| Crystal | Case | Method | Remark | Harmonic wavenumber of the guest with the glass held still (7th highest mode) [cm-1] | Harmonic wavenumber of the guest with the glass held still (8th highest mode) [cm-1] | Harmonic wavenumber of the guest with the glass held still (9th highest mode) [cm-1] | Harmonic wavenumber of the guest with the glass held still (10th highest mode) [cm-1] | Harmonic wavenumber of the guest with the glass held still (11th highest mode) [cm-1] | Harmonic wavenumber of the guest with the glass held still (12th highest mode) [cm-1] |
|---|---|---|---|---|---|---|---|---|---|
| amorphous phase of SiO2 | one CH4 molecule, most stable site in a single supercell, center 3.38 Å from the nearest unperturbed host atom, shortest guest–host distance d(H–O) = 2.82 Å, static | r2SCAN+rVV10 | a learned potential made the glass | 1320 | 1310 | 1310 | 140 | 130 | 100 |